DFT results

DFT-PBEsol gives TiCoCuAl [#99] (biaxially strained by +0.8% in the (001) plane) a volume of 13 Å³ per atom. rigid-ion Morse (force field) predicts that infinite-layer CaCoO₂ [#123] (-0.8% axial strain in the [100] direction) has a volume of 12 Å³ per atom. r2SCAN+D3(BJ) predicts that ordered InSe₀.₇₅S₀.₂₅ [#156] (shear strain of +2.25% between the [112̄0] and [0001] directions) has a mean nearest-neighbor separation of 2.613 Å, a minimum first-shell distance around S of 2.550 Å and a longest S bond length in the first coordination shell of 2.551 Å. DFT-PBE predicts that Sr₂HfRuO₆ [#123] has a volume of 13 Å³ per atom. DFT-PBE gives KNa₂SbI₆ [#83] (remark: without LO-TO splitting) a highest-frequency Γ mode without LO–TO splitting of 235 cm-1. rev-vdW-DF2 predicts that W₃MoSe₄Te₄ [#6] (+2.4% axial strain in the [100] direction) has a volume of 24 Å³ per atom. GW (G0W0@PBE) predicts that ordered In₀.₇₅Al₀.₂₅As [#8] (shear strain of +2.25% between the [001] and [010] directions) has a calculated band gap of 0.9 eV. GLLB-SC gives a free-standing 2D crystal of GeO a hole effective mass (harmonic mean over directions) of 2.466 m₀. MACE-MPA-0 (machine-learned potential) gives TaNbO5 [Cm] a volume of 14 Å³ per atom. DFT-PBE gives trigonal Te [#154] (+3.6% axial strain in the [0001] direction) a lowest zone-center optical phonon frequency (negative if imaginary) of 77.38 cm-1. DFT (LDA) gives Nb2Ru4CuAl3 [Amm2] a calculated band gap of 0.0 eV. GW (G0W0@PBE) gives BaO [#129] a calculated band gap of 3.9 eV. As measured, BaO (NaCl structure, Fm-3m) has a band gap of 3.98 eV (2 K, direct, at X). DFT-PBEsol gives Re2Ag [Fmmm] a volume of 15 Å³ per atom. DFT-PBE gives PdCoO₂ delafossite (-1.2% axial strain in the [112̄0] direction) a ⟨ε⊥⟩ of 0.311 %. WC gives SrFeCO₂ [#123] (-4.5% axial strain in the [001] direction) a mean density of states in a window of roughly ±0.2 eV centred on EF of 0.347 states/eV per atom, a spin polarisation near the Fermi level of -8.90 % and a maximum spin magnetic moment on a single atom of 1.654 μB. DFT-PBE gives Co₂PtNi₉ [#123] a volume of 11 Å³ per atom. MACE-MPA-0 (machine-learned potential) gives PdNi₃Si₄ [#38] (remark: without LO-TO splitting) a highest-frequency Γ mode without LO–TO splitting of 354 cm-1. HSE06@PBE gives Mg2ZnSTe2 [P3m1] a calculated band gap of 1.3 eV. SevenNet-0 (machine-learned potential) predicts that PdNi6AuIn4 [Pmm2] (-0.8% biaxial strain in the (001) plane) has a strain-induced change in total energy of 0.882 meV per atom and an average of the two in-plane principal stresses (tension taken as positive) of -1.065 GPa. PBE+U gives GdCrGe₃ [#194] a maximum spin magnetic moment on a single atom of 6.940 μB. PET-MAD-S 1.6+D3(BJ) (machine-learned potential) predicts that ordered P₂Se₀.₅S₂.₅ [#8] (under 1 GPa pressure) has a lowest zone-center optical phonon frequency (negative if imaginary) of 30.43 cm-1. DFT-PBE predicts that CdNiCl4 [I-4] has a net magnetic moment μ of 0.3 μB/atom. DFT-HSE06 predicts that YScO₃ [#194] (+0.8% axial strain in the [11̄00] direction) has a calculated band gap of 4.9 eV. Experimentally, YScO3 (amorphous) has a band gap of 6.0 eV (film). PBE+D3(BJ) predicts that Al2Se2Te [R-3m] has an E_f of -0.6 eV/atom.